Within HSE06 (VASP), oxygen on a monolayer of Ni on Cu(111) is found to have an O chemisorption energy at 1/4 ML of -2.41 eV, a differential E_ad of O (θ from 1/4 to 1/2 ML) of -1.57 eV, an O adsorption energy (θ = 1/2 → 1 ML) of 0.511 eV and a Δφ(θ = 1/4 ML) of 0.63 eV.